With GGA-PBEsol, we obtain for Ag$_{2}$Zn in I4/mmm (+2.4% equibiaxial strain in (100), other strain components zero) (remark: without LO-TO splitting) a maximum zone-center phonon frequency (no LO-TO splitting) of 155 cm⁻¹. Calculations on PtNi$_{3}$S$_{6}$ in R3 with GGA-PBEsol (remark: without LO-TO splitting) yield a maximum zone-center phonon frequency (no LO-TO splitting) of 377 cm⁻¹. Calculations on In$_{2}$Se$_{5}$ in I4/m with HSE yield a calculated bandgap of 2.0 eV. With PET-OMAD-S (machine-learned potential), we obtain for CsCl-type ScRh a bulk modulus B$_{0}$ of 139 GPa. With r²SCAN, we obtain for Mo$_{2}$Si in P4/nmm a DOS within ~0.2 eV of E$_{F}$ of 0.682 states/eV per atom, an isotropically averaged Drude plasma energy of 4.066 eV, a ħω_p,ab of 4.700 eV, an unscreened plasma frequency along c of 2.326 eV, a product of resistivity and electron mean free path, averaged over directions of 11.92 10⁻¹⁶ Ω m² and a (ρλ)_ab of 9.334 10⁻¹⁶ Ω m². Calculations on NaRhSe$_{2}$ in R$\bar{3}$m with rev-vdW-DF2 yield a volume per atom of 20 Å³/atom. Calculations on BaSrTe$_{2}$ in R$\bar{3}$m (+1.5% [11$\bar{2}$0] uniaxial strain) with RS-DDH yield a calculated lowest direct bandgap of 3.245 eV. Calculations on WGa2 in Cmcm (on the lattice of WAl2) with r²SCAN yield a DOS within ~0.2 eV of E$_{F}$ of 0.221 states/eV per atom. With DFT-LDA, we obtain for KCoSe$_{2}$ in R3m (remark: without LO-TO splitting) a maximum zone-center phonon frequency (no LO-TO splitting) of 274 cm⁻¹. Calculations on PdAuIn2 in P-3m1 with HSE yield a DOS within ~0.2 eV of E$_{F}$ of 0.389 states/eV per atom and a ⟨v$_{F}$⟩ of 9.708 10⁵ m/s. Calculations on Nb$_{3}$VP$_{4}$ in P3m1 with HSE yield a DOS within ~0.2 eV of E$_{F}$ of 0.471 states/eV per atom, a Voigt–Reuss–Hill shear modulus of 104.5 GPa, an isotropic Young's modulus in the Voigt–Reuss–Hill (VRH) scheme of 265.0 GPa, an elastic tensor component C$_{11}$ of 285.8 GPa, an elastic tensor component C$_{12}$ of 112.2 GPa and an elastic tensor component C$_{13}$ of 157.8 GPa. With rVV10, we obtain for LaH$_{2}$Br in R$\bar{3}$m an elastic tensor component C$_{13}$ of 11.91 GPa, an elastic tensor component C$_{33}$ of 43.78 GPa, an elastic tensor component C$_{44}$ of 10.89 GPa and a Poisson's ratio (Voigt–Reuss–Hill average) of 0.253.